DFT results

formula	case	theory	remark	result
reconstructed OH-terminated a-InGaZnO$_4$ surface	recoil ejection of Zn from the surface, T = 0 K, cell area A = 1.16 nm², outward recoil ⊥ surface, Zn bound to 4 substrate O atoms, height −1.66 Å relative to the topmost atom	RPBE on r2SCAN geometries	not checked against measurements; a learned potential made the glass	neutral Zn removal energy at frozen geometry 6.50 eV
clean Al(100)	recoil ejection of Al from the surface, Al kicked along the outward surface normal, bonded by 12 Al-Al bonds, 2.03 Å beneath the topmost atom, 1.27 nm² supercell, T = 0 K	PBEsol on r2SCAN geometries	the same calculation in r2SCAN missed its lab check on differences between elements' cohesive energies; not converged with the k-mesh	neutral Al removal energy at frozen geometry 5.00 eV
fluorinated anatase TiO2(101), with 5.2 terminal F and 5.2 bridging F per nm²	recoil ejection of O from the surface, kick along the outward normal to the O atom, which has 3 O-Ti bonds to the surface and lies 1.99 Å below the highest atom, 1.16 nm² cell at 0 K	PBEsol on r2SCAN geometries	not checked against measurements	neutral O removal energy at frozen geometry 8.89 eV
initially bare amorphous HfO$_2$, then with 5.0 HCl per nm² added	recoil ejection of HfCl3 from the surface, whole HfCl$_3$ group kicked away from the surface along its normal, ligands shared with neighbours included, 3 Hf-O and 2 Cl-Hf surface bonds, Hf 2.27 Å below the topmost atom, 1.19 nm² slab cell at 0 K	r2SCAN+rVV10 on r2SCAN geometries	not checked against measurements; a learned potential made the glass	frozen-fragment dissociation energy for loss of neutral HfCl$_3$ 13.58 eV
OH/H-terminated Si$_{0.5}$Ge$_{0.5}$(100), OH on dimer Si and H on dimer Ge, on alternate sides of the row	recoil ejection of Si(OH) from the surface, surface-normal impulse toward the vacuum on all of Si(OH), linked to the slab by 3 Si–Ge bonds, its Si located 2.10 Å below the uppermost atom, 1.22 nm² cell at 0 K	r²SCAN	not checked against measurements	frozen-fragment dissociation energy for loss of neutral Si(OH) 5.71 eV
Pt(111), with a quarter layer of O in fcc hollows (2×2)	recoil ejection of O from the surface, O knocked outward at 0° to the surface normal, no atom higher, 3 O-Pt bonds to the substrate, 1.07 nm² supercell at 0 K	r2SCAN+rVV10 on r2SCAN geometries	the same calculation in r2SCAN missed its lab check on differences between elements' cohesive energies	neutral O removal energy at frozen geometry 4.40 eV
bare α-Al$_2$O$_3$(1-102)	recoil ejection of O from the surface, T = 0 K, cell area A = 1.22 nm², outward recoil ⊥ surface, O bound to 4 substrate Al atoms, height −0.92 Å relative to the topmost atom	RPBE on r2SCAN geometries	not checked against measurements	neutral O removal energy at frozen geometry 9.06 eV
OH-terminated Si(111)	recoil ejection of Si from the surface, Si kicked along the outward surface normal, bonded by 4 Si-Si bonds, 2.92 Å beneath the topmost atom, 1.15 nm² supercell, T = 0 K	r²SCAN	this method missed its lab check on differences between elements' cohesive energies	neutral Si removal energy at frozen geometry 9.00 eV
m-ZrO$_2$(-111) fluorinated to 18.0 F atoms/nm²	recoil ejection of O from the surface, PKA: O, 3 O-Zr bonds to the surface, depth 1.89 Å below the highest atom, polar angle 50° from the outward normal, random unblocked azimuth, 1.33 nm² cell, 0 K	r²SCAN	not checked against measurements	neutral O removal energy at frozen geometry 9.50 eV
HF-modified (2.8 nm⁻²) reconstructed a-SiO$_2$ surface with OH	recoil ejection of SiF2 from the surface, surface-normal impulse toward the vacuum on all of SiF$_2$, linked to the slab by 2 Si–O bonds, its Si located 3.09 Å below the uppermost atom, 1.45 nm² cell at 0 K	r²SCAN	not checked against measurements; a learned potential made the glass	frozen-fragment dissociation energy for loss of neutral SiF$_2$ 10.39 eV
AlN(10-10) with F on all top-layer Al sites and H on all top-layer N sites, one atom per site	recoil ejection of AlF from the surface, surface-normal impulse toward the vacuum on all of AlF, linked to the slab by 3 Al–N bonds, its Al located 1.56 Å below the uppermost atom, 0.93 nm² cell at 0 K	HSE06 on r2SCAN geometries	not checked against measurements	frozen-fragment dissociation energy for loss of neutral AlF 9.20 eV
O-modified Ru(10-10) (8.7 O nm⁻² added to the bare surface)	recoil ejection of O from the surface, O knocked outward at 0° to the surface normal, no atom higher, 3 O-Ru bonds to the substrate, 0.92 nm² supercell at 0 K	r2SCAN+rVV10 on r2SCAN geometries	the same calculation in r2SCAN missed its lab check on differences between elements' cohesive energies	neutral O removal energy at frozen geometry 5.51 eV